DFT results

- MgCuO2 [P21/m], N substituting for O (site 4 of 4), 12.5% N: r²SCAN (remark: doubtful: the moment doesn't fit the electron count, so bands are partly filled on this k-mesh) net spin moment of the cell 1.792 μB, largest spin moment on one atom 0.565 μB
- Li$_3$Cl$_2$Br [No. 156], Se$_{\mathrm{Br}}$ (site 1 of 2), 25% Se doping: PBEsol (remark: doubtful: the moment doesn't fit the electron count, so bands are partly filled on this k-mesh) net spin moment of the cell 0.556 μB, largest spin moment on one atom 0.549 μB
- Zn2SSe [P3m1], neutral Zn vacancy (site 2 of 6), 36-atom cell: LDA (remark: doubtful) net spin moment of the cell 0.452 μB, largest spin moment on one atom 0.075 μB
- stishovite (SiO$_2$), neutral Vac$_{\mathrm{Si}}$, periodic cell with 24 atoms: PBE (remark: doubtful: the moment doesn't fit the electron count, so bands are partly filled on this k-mesh) net spin moment of the cell 3.294 μB, largest spin moment on one atom 0.535 μB